Computed values

| crystal | symmetry | functional | net magnetization [μB per atom] |
|---|---|---|---|
| Na2Si3O7 (sodium trisilicate) | Aem2 | r2SCAN meta-GGA | 0.00 |
| CdAs4 | P2_1/c | r2SCAN meta-GGA | 0.00 |